- the reaction MoCl* → Mo* + Cl* on Mo(321) precovered with 7.2 Cl per nm², 1.11 nm² cell: r2SCAN+rVV10//rev-vdW-DF2 (remark: the same calculation in rev-vdW-DF2 missed its lab check on clean surfaces' barriers; the layer rearranges into a higher form than its reference, and a lower one may exist; an adsorbed state may be short-lived; the barrier may be far too high, as the path may not begin at the reactant's lowest pose; the saddle has no imaginary mode on a rigid slab) forward activation barrier from the adsorbed reactant 1.07 eV
- reaction Al(CH3)2(Cp)* → Al(CH3)2* + (Cp)* on Al/Rh-terminated RhAl(110): rev-vdW-DF2 (remark: this method missed its lab check; only an estimate, as no saddle converged) forward activation barrier from the adsorbed reactant 0.31 eV, apparent activation energy relative to the gas-phase reactant -2.10 eV
- surface reaction SiCl₃I* → SiCl₂I* + Cl* on the Si-terminated PtSi(011) surface (axes b < a < c): r2SCAN+rVV10//rev-vdW-DF2 (remark: the same calculation in rev-vdW-DF2 missed its lab check; further bonds break past the saddle) forward activation barrier from the adsorbed reactant 0.46 eV, apparent activation energy relative to the gas-phase reactant -0.07 eV
- the reaction cyclo[CH(SiI3)CHCHCHCH]* → cyclo[CH(SiI2)CHCHCHCH]* + I* on Si-terminated C49-TiSi2(021) (axes a < c < b): RPBE//rev-vdW-DF2 (remark: the reactant is unbound in this method, so this means little) forward activation barrier from the adsorbed reactant 0.60 eV
- the reaction NH2N* → NH2* + N* on Rh(211): RPBE//rev-vdW-DF2 forward activation barrier from the adsorbed reactant 0.61 eV
- reaction Ru(acac)2(CO)2* → Ru(CH3C(O)CHC(CH2)O)(acac)(CO)2* + H* on Ru(0001) precovered with 15.7 Si per nm², 1.59 nm² cell, acac: acetylacetonate: optB88-vdW//rev-vdW-DF2 (remark: the same calculation in rev-vdW-DF2 missed its lab check on clean surfaces' barriers; the search may have missed a lower arrangement of the layer; the barrier may be too low, as DFT didn't follow the whole path) forward activation barrier from the adsorbed reactant 0.66 eV, apparent activation energy relative to the gas-phase reactant -0.43 eV
- surface reaction Hf(N(CH₃)₂)_ads → Hf_ads + N(CH₃)₂_ads on Hf/N-terminated HfN(100): r2SCAN+rVV10//rev-vdW-DF2 (remark: the same calculation in rev-vdW-DF2 missed its lab check; the program warned about an electronic state) forward activation barrier from the adsorbed reactant 1.25 eV
- Ti(NH₃)I₄(ad) → Ti(NH₂)(HI)I₃(ad) on TiN(100) (N/Ti-terminated): RPBE//rev-vdW-DF2 (remark: further bonds break past the saddle; the top lies below the separated reactants or products) forward activation barrier from the adsorbed reactant 1.32 eV
- Me-amd ligand loss from AlH(Me-amd)* to give AlH* and Me-amd* on the (111) surface of copper, Me-amd: N,N'-dimethylacetamidinate: r2SCAN+rVV10//rev-vdW-DF2 (remark: the same calculation in rev-vdW-DF2 missed its lab check; DFT didn't follow the whole path) forward activation barrier from the adsorbed reactant 1.15 eV
- reaction Sc(acac)2* → Sc(CH3C(O)CHC(CH2)O)(acac)* + H* on Al/Sc-terminated Al3Sc(111), acac: acetylacetonate: RPBE//rev-vdW-DF2 forward activation barrier from the adsorbed reactant 0.30 eV
- the reaction SiF2* → SiF* + F* on Co/Si-terminated CoSi(100): r2SCAN+rVV10//rev-vdW-DF2 (remark: the same calculation in rev-vdW-DF2 missed its lab check; the slab's lower magnetic state isn't used) forward activation barrier from the adsorbed reactant 0.64 eV, apparent activation energy relative to the gas-phase reactant -1.90 eV
- the reaction SiCl3OCH(CH2N(CH3)2)(CH3)* → SiCl2OCH(CH2N(CH3)2)(CH3)* + Cl* on Si-terminated NiSi2(111): r2SCAN+rVV10//rev-vdW-DF2 (remark: the same calculation in rev-vdW-DF2 missed its lab check) forward activation barrier from the adsorbed reactant 0.71 eV, apparent activation energy relative to the gas-phase reactant -0.58 eV
- C6* (ring) → C6* (chain) on TaSi₂(101̄2) (Si-terminated), chain-C6: a chain of bare carbon atoms, ring-C6: a ring of bare carbon atoms: RPBE//rev-vdW-DF2 (remark: the surface itself rearranges) forward activation barrier from the adsorbed reactant 0.63 eV
- the reaction CH3CH(CH2)OH* → CH2CH(CH2)OH* + H* on Ir(111): rev-vdW-DF2 (remark: this method missed its lab check) forward activation barrier from the adsorbed reactant 0.57 eV
- Al(CH₂CHCH₂)Cl₂* fragmentation step giving AlCl₂* + CH₂CHCH₂* on a CoAl(110) slab with an Al/Co mixed termination: r2SCAN+rVV10//rev-vdW-DF2 (remark: the same calculation in rev-vdW-DF2 missed its lab check; the saddle has no imaginary mode on a rigid slab; the slab's lower magnetic state isn't used) forward activation barrier from the adsorbed reactant 0.01 eV, apparent activation energy relative to the gas-phase reactant -3.28 eV
- dissociation step SiClCH₃(a) → CH₃(a) + SiCl(a) on the Si-terminated (101̄1) slab of hexagonal MoSi₂: optB88-vdW//rev-vdW-DF2 (remark: the same calculation in rev-vdW-DF2 missed its lab check) forward activation barrier from the adsorbed reactant 1.23 eV
- the reaction CH3C* → CH3* + C* on Mo/N-terminated β-Mo2N(001): optB88-vdW//rev-vdW-DF2 (remark: the same calculation in rev-vdW-DF2 missed its lab check) forward activation barrier from the adsorbed reactant 0.79 eV
- surface reaction CH₃CH₂CH* → CH₃CH₂C* + H* on the Si-terminated IrSi(011) surface (axes b < a < c): r2SCAN+rVV10//rev-vdW-DF2 (remark: the same calculation in rev-vdW-DF2 missed its lab check) forward activation barrier from the adsorbed reactant 1.19 eV
- dissociation of adsorbed CF₂CCHC(CF₂)O into CFCCHC(CF₂)O* and F* on Al-terminated θ-CuAl₂(001): optB88-vdW//rev-vdW-DF2 (remark: the same calculation in rev-vdW-DF2 missed its lab check) forward activation barrier from the adsorbed reactant 0.12 eV
- dissociation of adsorbed CH₃NH into adsorbed CH₃N and H on the Al/Ni-terminated NiAl(110) surface: optB88-vdW//rev-vdW-DF2 (remark: the same calculation in rev-vdW-DF2 missed its lab check) forward activation barrier from the adsorbed reactant 0.84 eV
- dissociation of CoO(acac)* into Co(acac)* and O* on Co(0001), acac: acetylacetonate: optB88-vdW//rev-vdW-DF2 (remark: the same calculation in rev-vdW-DF2 missed its lab check; the saddle has no imaginary mode on a rigid slab) forward activation barrier from the adsorbed reactant 0.42 eV
- formation of Al* and CH₃CH(CH₂)CH₃* from Al(CH₃CH(CH₂)CH₃)* over the Al-terminated (110) facet of Al₃Ta: optB88-vdW//rev-vdW-DF2 (remark: the same calculation in rev-vdW-DF2 missed its lab check) forward activation barrier from the adsorbed reactant 0.63 eV
- transfer of one N(CH₃)₂ group from adsorbed Nb(N(CH₃)₂)4 to the Si-terminated NbSi₂(101̄2) surface to leave adsorbed Nb(N(CH₃)₂)3: rev-vdW-DF2 (remark: this method missed its lab check) forward activation barrier from the adsorbed reactant 0.31 eV
- CH₃NH₂* dissociation into CH₃* + NH₂* on the silicon-terminated (210) surface of TiSi (b < c < a setting): RPBE//rev-vdW-DF2 forward activation barrier from the adsorbed reactant 2.38 eV, apparent activation energy relative to the gas-phase reactant 1.59 eV
- CCCCC* → CCCC* + C* on Al-terminated Al₃Ti(110): optB88-vdW//rev-vdW-DF2 (remark: the same calculation in rev-vdW-DF2 missed its lab check) forward activation barrier from the adsorbed reactant 1.02 eV
- reaction Ni(iPr-dad)2* → Ni(iPr-dad)* + iPr-dad* on Ni/Si-terminated NiSi(111), iPr-dad: 1,4-diisopropyl-1,4-diazabutadiene: optB88-vdW//rev-vdW-DF2 (remark: the same calculation in rev-vdW-DF2 missed its lab check; the path may rise further; only an estimate, as no saddle converged) forward activation barrier from the adsorbed reactant 0.36 eV, apparent activation energy relative to the gas-phase reactant -1.70 eV
- reaction Me-amd* → CH3NC(CH2)NCH3* + H* on Si-terminated MnP-type RhSi(011) (axes b < a < c), Me-amd: N,N'-dimethylacetamidinate: RPBE//rev-vdW-DF2 forward activation barrier from the adsorbed reactant 1.53 eV
- the reaction CH2NH* → CH2* + NH* on Si-terminated ZrSi2(021) (axes c < a < b): rev-vdW-DF2 (remark: this method missed its lab check) forward activation barrier from the adsorbed reactant 0.83 eV, apparent activation energy relative to the gas-phase reactant -1.11 eV
- bond scission in adsorbed C₂H₂ to give 2 CH* on W(110): optB88-vdW//rev-vdW-DF2 (remark: the same calculation in rev-vdW-DF2 missed its lab check) forward activation barrier from the adsorbed reactant 1.08 eV, apparent activation energy relative to the gas-phase reactant -3.24 eV